DFT results

tetragonal yttrium disilicide (103)/hexagonal molybdenum ditelluride (0001) was studied in r2SCAN+rVV10, where its shortest nearest-neighbour distance across the interface equals 3.01 angstrom and its interfacial dipole energy equals 0.0662 eV.

LuIr2(111)/hexagonal cadmium selenide (0001)B, fit 2 was studied in r2SCAN+rVV10, where its shortest nearest-neighbour distance across the interface equals 2.58 angstrom and its interfacial dipole energy equals -1.08 eV.

iridium oxide (100)/gadolinium oxide (110) was studied in r2SCAN+rVV10, where its shortest nearest-neighbour distance across the interface equals 1.98 angstrom and its interfacial dipole energy equals 2.56 eV.

NdHg(110)/sodium iodide (100) was studied in r2SCAN+rVV10, where its shortest nearest-neighbour distance across the interface equals 3.23 angstrom and its interfacial dipole energy equals 0.771 eV.

beryllium(0001)/cubic strontium zirconate (100) was studied in r2SCAN+rVV10, where its shortest nearest-neighbour distance across the interface equals 1.56 angstrom and its interfacial dipole energy equals 3.65 eV.

dinickel silicide (001)/InGaSb2(112) [zincblende (110)] was studied in r2SCAN+rVV10, where its shortest nearest-neighbour distance across the interface equals 2.47 angstrom and its interfacial dipole energy equals 0.239 eV.

ScPt3(110)/indium(III) selenide (10-10) was studied in r2SCAN+rVV10, where its shortest nearest-neighbour distance across the interface equals 2.46 angstrom and its interfacial dipole energy equals -0.0524 eV.

Within r2SCAN+rVV10, cesium hexachloroplumbate(IV) (100)/indium oxide (100) is found to have a shortest nearest-neighbour distance across the interface of 2.11 angstrom.